Simulation summary

AuCuSi [F-43m] | LDA (remark: doubtful: it includes the strain energy of another functional's geometry) | ΔH_f: -0.01 eV atom⁻¹